CoFe₂Si in P4mm, No. 99 by DFT-r2SCAN → imaginary part of the dielectric constant due to interband transitions at 0.5 eV 29, imaginary part of the dielectric constant due to interband transitions at 0.75 eV 29, imaginary part of the dielectric constant due to interband transitions at 1 eV 31, imaginary part of the dielectric constant due to interband transitions at 1.25 eV 38, imaginary part of the dielectric constant due to interband transitions at 1.5 eV 28, imaginary part of the dielectric constant due to interband transitions at 2 eV 27
Cu₄PtZn₄ in I4/mmm, No. 139 by DFT-r2SCAN → imaginary part of the dielectric constant due to interband transitions at 0.5 eV 111, imaginary part of the dielectric constant due to interband transitions at 0.75 eV 37, imaginary part of the dielectric constant due to interband transitions at 1 eV 15, imaginary part of the dielectric constant due to interband transitions at 1.25 eV 8.7, imaginary part of the dielectric constant due to interband transitions at 1.5 eV 6.6, imaginary part of the dielectric constant due to interband transitions at 2 eV 6.6
NiPdSc₂ in P4/mmm, No. 123 by DFT-r2SCAN → imaginary part of the dielectric constant due to interband transitions at 3 eV 7.8, imaginary part of the dielectric constant due to interband transitions at 5 eV 12
Rh3Pt4Cu2 in C2/m by DFT-r2SCAN → imaginary part of the dielectric constant due to interband transitions at 0.5 eV 156, imaginary part of the dielectric constant due to interband transitions at 0.75 eV 103, imaginary part of the dielectric constant due to interband transitions at 1 eV 85, imaginary part of the dielectric constant due to interband transitions at 1.25 eV 77, imaginary part of the dielectric constant due to interband transitions at 1.5 eV 60, imaginary part of the dielectric constant due to interband transitions at 2 eV 30
Ba3CaZn4 in P4/mmm by DFT-r2SCAN → imaginary part of the dielectric constant due to interband transitions at 0.5 eV 66, imaginary part of the dielectric constant due to interband transitions at 0.75 eV 40, imaginary part of the dielectric constant due to interband transitions at 1 eV 25, imaginary part of the dielectric constant due to interband transitions at 1.25 eV 16, imaginary part of the dielectric constant due to interband transitions at 1.5 eV 11, imaginary part of the dielectric constant due to interband transitions at 2 eV 11
Hf₃In₂Zr₃ in Pmmm, No. 47 by DFT-r2SCAN → imaginary part of the dielectric constant due to interband transitions at 3 eV 14, imaginary part of the dielectric constant due to interband transitions at 5 eV 6.7
AgPd₈Sb₂ in Immm, No. 71 by DFT-r2SCAN → imaginary part of the dielectric constant due to interband transitions at 3 eV 9.6, imaginary part of the dielectric constant due to interband transitions at 5 eV 5.3
HfInIrRu in F4̄3m, No. 216 by DFT-r2SCAN → imaginary part of the dielectric constant due to interband transitions at 0.5 eV 22, imaginary part of the dielectric constant due to interband transitions at 0.75 eV 16, imaginary part of the dielectric constant due to interband transitions at 1 eV 22, imaginary part of the dielectric constant due to interband transitions at 1.25 eV 27, imaginary part of the dielectric constant due to interband transitions at 1.5 eV 29, imaginary part of the dielectric constant due to interband transitions at 2 eV 24
CrB-type yttrium monosilicide by DFT-r2SCAN → imaginary part of the dielectric constant due to interband transitions at 3 eV 14, imaginary part of the dielectric constant due to interband transitions at 5 eV 8.7
La₂PdSn₂ in C2/m, No. 12 by DFT-r2SCAN → imaginary part of the dielectric constant due to interband transitions at 0.5 eV 32, imaginary part of the dielectric constant due to interband transitions at 0.75 eV 26, imaginary part of the dielectric constant due to interband transitions at 1 eV 20, imaginary part of the dielectric constant due to interband transitions at 1.25 eV 22, imaginary part of the dielectric constant due to interband transitions at 1.5 eV 18, imaginary part of the dielectric constant due to interband transitions at 2 eV 15
Co₂La₄Pd in I4̄2d, No. 122 by DFT-r2SCAN → imaginary part of the dielectric constant due to interband transitions at 0.5 eV 85, imaginary part of the dielectric constant due to interband transitions at 0.75 eV 55, imaginary part of the dielectric constant due to interband transitions at 1 eV 40, imaginary part of the dielectric constant due to interband transitions at 1.25 eV 39, imaginary part of the dielectric constant due to interband transitions at 1.5 eV 35, imaginary part of the dielectric constant due to interband transitions at 2 eV 27
Bi₂Cu₂O₄Se₂Y in I4/mmm, No. 139 by DFT-r2SCAN → imaginary part of the dielectric constant due to interband transitions at 3 eV 3.6, imaginary part of the dielectric constant due to interband transitions at 5 eV 5.7